[r2SCAN+rVV10] SnNiCuCo (F4̄3m): net magnetic moment μ = 0.4 Bohr magnetons per atom
[WC] RhCo2 (P-3m1), +2% biaxial strain in the (0001) plane: net magnetic moment μ = 1.1 Bohr magnetons per atom
[RPBE] CrSiTe3, sheet, +3% biaxial strain in its plane: net magnetic moment μ = 0.6 Bohr magnetons per atom
[PBE] VMoS₂Se₂ (P3m1): net magnetic moment μ = 0.1 Bohr magnetons per atom
[r²SCAN] Co3Cu3In2Bi2 (Pmm2): net magnetic moment μ = 0.3 Bohr magnetons per atom
[HSE06] NbTi₂TaO₈ (Pmmm): net magnetic moment μ = 0.2 Bohr magnetons per atom
[PBE] Sn₄AuGd₂ (P4̄m2), uniaxial strain ε = +2.4% along [100]: net magnetic moment μ = 2.0 Bohr magnetons per atom
[rev-vdW-DF2] VWSeTe₃ (P3m1), constrained to the WMoSeTe₃ lattice: net magnetic moment μ = 0.1 Bohr magnetons per atom
[LAK] Al₃VN (Pm3̄m): net magnetic moment μ = 0.2 Bohr magnetons per atom
[r²SCAN] MnMgLiF₆ (C2/c): net magnetic moment μ = 0.4 Bohr magnetons per atom
[PBE] InVCSn (P3m1): net magnetic moment μ = 0.2 Bohr magnetons per atom
[B3LYP] O3-type sodium chromium disulfide (R3̄m), under biaxial strain of -3% in the (0001) plane: net magnetic moment μ = 0.8 Bohr magnetons per atom
[PBE] Sn₄Cu₃CaO₁₂ (Im3̄), constrained to the CaCu₃Ru₄O₁₂ lattice: net magnetic moment μ = 0.1 Bohr magnetons per atom
[PBE] Ni₆Pt₃Fe₂Mn (Pmm2): net magnetic moment μ = 1.2 Bohr magnetons per atom
[PBE] FeCrBr₄, nanosheet (remark: not the ground state): net magnetic moment μ = 1.2 Bohr magnetons per atom
[r²SCAN] VAuF₆ (P4₂/mcm): net magnetic moment μ = 0.0 Bohr magnetons per atom